Simulation summary

r²SCAN run on TcCo2Ga4 (space group R-3m) finished: density = 8.56 g/cm³, energy above competing phases = 80 meV/atom, cohesive energy = 3.99 eV/atom, states at Fermi level = 0.40 per eV per atom
r²SCAN run on LiYF4 (space group I41/a) finished: density = 4.00 g/cm³, energy above competing phases = -10 meV/atom, cohesive energy = 5.59 eV/atom; vs lab value: density 3.99 g/cm³ (scheelite)
r²SCAN+rVV10 run on BiAl2As (space group I-42d) finished: density = 5.23 g/cm³, energy above competing phases = 44 meV/atom, cohesive energy = 3.53 eV/atom
r²SCAN+rVV10 run on Nb4Co2S13 (space group C2/m) finished: density = 4.16 g/cm³, energy above competing phases = 101 meV/atom, cohesive energy = 4.91 eV/atom, states at Fermi level = 0.10 per eV per atom
r²SCAN run on NiZn4 (space group I4/m) finished: density = 8.26 g/cm³, energy above competing phases = 47 meV/atom, cohesive energy = 2.23 eV/atom, states at Fermi level = 0.23 per eV per atom
r²SCAN+rVV10 run on Mg5TeSe4 (space group I-4m2) finished: density = 3.43 g/cm³, energy above competing phases = 30 meV/atom, cohesive energy = 3.59 eV/atom
r²SCAN run on Mo2Zr2C3 (space group C2/m) finished: density = 7.40 g/cm³, energy above competing phases = 6 meV/atom, cohesive energy = 7.12 eV/atom, states at Fermi level = 0.43 per eV per atom
r²SCAN run on Ni4TbAs2 (space group P42/mnm) finished: density = 9.28 g/cm³, energy above competing phases = 9 meV/atom, states at Fermi level = 0.73 per eV per atom
r²SCAN run on Fe15ZrP64 (space group C2) finished: density = 4.19 g/cm³, cohesive energy = 3.95 eV/atom
r²SCAN+rVV10 run on Er3TlTe2 (space group C2/m) finished: density = 9.37 g/cm³, energy above competing phases = 12 meV/atom, states at Fermi level = 0.23 per eV per atom
r²SCAN run on Ti3TcZn2 (space group P-3m1) finished: density = 6.84 g/cm³, energy above competing phases = 30 meV/atom, cohesive energy = 4.24 eV/atom, states at Fermi level = 0.72 per eV per atom
r²SCAN run on Fe5Ge2 (space group C2/m) finished: density = 8.06 g/cm³, energy above competing phases = 59 meV/atom, cohesive energy = 4.45 eV/atom, states at Fermi level = 0.52 per eV per atom
HSE run on Tb3GaS2 (space group C2/m) finished: density = 7.40 g/cm³, energy above competing phases = 61 meV/atom
r²SCAN+rVV10 run on SnMg3La4 (space group R-3m) finished: density = 5.03 g/cm³, energy above competing phases = 45 meV/atom, cohesive energy = 3.55 eV/atom, states at Fermi level = 1.01 per eV per atom
r²SCAN+rVV10 run on Cu3ZrSe3 (space group R-3) finished: density = 6.72 g/cm³, energy above competing phases = 185 meV/atom, cohesive energy = 4.35 eV/atom
r²SCAN+rVV10 run on ZrK4O4 (space group P-1) finished: density = 2.87 g/cm³, energy above competing phases = -44 meV/atom, cohesive energy = 4.62 eV/atom